| Crystal | Space group | System | lab value | Functional | Remark | Result |
|---|---|---|---|---|---|---|
| SrAg3GaSe4 | Fdd2 | - | - | r2SCAN+rVV10 | - | heat of formation -0.8 eV/atom |
| Be1 Pt1 Se3 | Pm | - | - | r2SCAN+rVV10 | - | V/N 23 Å³/atom |
| Cu1 S1 Te1 Y1 | P3m1 | - | - | the RPA on formation and cohesion (on r2SCAN's orbitals) | - | energy of formation from the elements within the RPA -1.36 eV/atom; RPA atomization energy per atom 4.48 eV/atom |
| Ga1 Ir2 Mn7 | I4$_{1}$/amd | - | - | r2SCAN | - | theoretical E$_{g}$ 0.0 eV |
| BaS3O9 | C2 | - | - | HSE06 | - | heat of formation -1.7 eV/atom |
| BaCa2O3 | Cmcm | - | - | r2SCAN | - | D$_{calc}$ 4.23 g cm⁻³; E$_{coh}$ per atom 5.14 eV/atom |
| Al3 C6 Mn20 | C2 | - | - | r2SCAN | - | net spin moment 0.0 Bohr magnetons per atom |
| H1 Lu1 Ni3(111) | Pm$\bar{3}$m | spin polarization neglected | - | r2SCAN | - | surface energy γ 1.1 J/m^2 |
| Mg1 O2 V1 | C2/m | - | - | r2SCANh | - | V/N 10 Å³/atom |
| Ga9 H4 Mn1 O24 Rb10 | P1 | - | - | r2SCAN+rVV10 | - | V/N 15 Å³/atom |
| Fe8 Nb1 Sn4 Ta2 Ti1 | P4/mmm | - | - | r2SCAN | - | largest local moment 2.02 μB; magnetic polarization J 0.00 T; magnitude of the spin polarization at the Fermi level 0.00 % |
| C1 Fe6 | P$\bar{3}$m1 | - | - | r2SCAN | - | D$_{calc}$ 7.45 g cm⁻³; signed distance to the hull of all other phases (positive above) 164 meV/atom; E$_{coh}$ per atom 4.92 eV/atom; density of states at the Fermi level 0.71 per eV per atom |
| Fe3 Ni1 Y6 | Cm | - | - | r2SCAN | - | bulk modulus K 53 GPa |
| CoThCl6 | P42/mcm | - | - | r2SCAN+U+rVV10 | the magnetic order is undecided | net spin moment 0.0 Bohr magnetons per atom |
| Hf1 Nb2 O5 | P$\bar{1}$ | - | - | r2SCAN | - | theoretical E$_{g}$ 0.3 eV |
| Bi1 La1 S5 Sn1 | Pmc2$_{1}$ | - | - | r2SCAN+rVV10 | - | heat of formation -1.1 eV/atom |
| B20 Li3 Mo4 Nb3 | P2/m | - | - | r2SCAN | - | D$_{calc}$ 5.55 g cm⁻³; signed distance to the hull of all other phases (positive above) 103 meV/atom; E$_{coh}$ per atom 6.16 eV/atom; density of states at the Fermi level 0.21 per eV per atom |
| Ge2 Mg1 Se5 | Cmcm | - | - | r2SCAN+rVV10 | - | heat of formation -0.6 eV/atom |
| SrCO3 | P63/m | - | SrCO3 (Pnma): formation enthalpy = -1220.1 kJ/mol (298 K) | r2SCAN | - | heat of formation -2.3 eV/atom |
| Fe1 Mg1 Ni1 Se4 Sn1 | Cmcm | - | - | r2SCAN+rVV10 | the magnetic order is undecided | net spin moment 0.4 Bohr magnetons per atom |
| Au1 Ge1 Se3 | P2$_{1}$/c | - | - | r2SCAN+rVV10 | - | theoretical E$_{g}$ 0.8 eV |
| Ba2 F6 Hg1 | Cmce | - | - | r2SCAN | - | V/N 18 Å³/atom |
| ordered ScSb$_{0.5}$As$_{0.5}$ | R$\bar{3}$m | - | - | r2SCAN | - | net spin moment 0.0 Bohr magnetons per atom |
| As3 Ga1 Hf5 | P6$_{3}$/mcm | - | - | r2SCAN | - | V/N 18 Å³/atom |
| CoZn | P4/mmm | - | - | r2SCAN | - | largest local moment 1.82 μB; magnetic polarization J 0.00 T; magnitude of the spin polarization at the Fermi level 0.00 %; E(lowest non-FM order) − E(FM) -34 meV per magnetic atom |
| Cu3 La1 Sb2 | P2$_{1}$/m | - | - | r2SCAN+rVV10 | - | D$_{calc}$ 7.75 g cm⁻³; signed distance to the hull of all other phases (positive above) 59 meV/atom; E$_{coh}$ per atom 4.21 eV/atom; density of states at the Fermi level 0.28 per eV per atom |
| As2 Ca1 Se4 | C2/c | - | - | r2SCAN | - | V/N 28 Å³/atom |
| Ga2 Pd3 Pt1 Sc2 | Pmc2$_{1}$ | - | - | r2SCAN | - | net spin moment 0.0 Bohr magnetons per atom |
| Cr1 Cu13 Ge3 S16 | P$\bar{4}$3n | - | - | r2SCAN | - | D$_{calc}$ 4.61 g cm⁻³; signed distance to the hull of all other phases (positive above) 1 meV/atom; E$_{coh}$ per atom 3.87 eV/atom; density of states at the Fermi level 0.30 per eV per atom |
| Nb2BeB2 | P4/mbm | - | - | r2SCAN | - | heat of formation -0.5 eV/atom |
| Ge1 Ni9 | P4/mmm | - | - | r2SCAN | the magnetic order is undecided | net spin moment 0.5 Bohr magnetons per atom |
| Bi1 Fe3 Sb2 Ta3(11$\bar{2}$0) | P3m1 | spin polarization neglected | - | PBEsol | - | electron work function 4.3 eV |